Task: estimate the DFT-r2SCAN result for monoclinic Li₃CuNp₂S₆ in C2/m, #12.
Answer: volume per atom 19.4 Å^3/atom

Q: What does DFT-r2SCAN give for trigonal V₄CNS₂ in P3̄m1, #164?
A: The volume per atom is 11.5 Å^3/atom.

Task: estimate the r²SCAN+rVV10 result for rhombohedral Rb₃Ac₃UTe₈ in R3̄m, #166.
Answer: volume per atom 44.7 Å^3/atom

Task: estimate the DFT-r2SCAN result for Co2IrGa3 in P4/mmm.
Answer: volume per atom 12.4 Å^3/atom